DFT results

| Compound | Symmetry | System | Functional | Remark | Result |
|---|---|---|---|---|---|
| Au7Ag5 | C2/m | Pd substituting for Ag (next to 5 Ag and 7 Au), 1 in 15 | PET-MAD-S 1.6 (machine-learned potential) | - | ΔE_sub -0.17 eV |
| PdNiSb₄ | P2₁/c, #14 | - | DFT (PBEsol) | - | formation enthalpy -0.29 eV atom⁻¹ |
| FrYO2 | P63/mmc | neutral Fr vacancy, 32-atom cell, from the pure elements | SCAN+rVV10 | doubtful: it includes the strain energy of another functional's geometry | energy of formation 2.65 eV |
| Hf₅Ta₂C₇ | P1̄, #2 | neutral B interstitial, cell size N_atoms = 28 | rev-vdW-DF2 | - | density of electronic states g(E) within roughly 0.4 eV on either side of the Fermi level 0.228 states/eV per atom |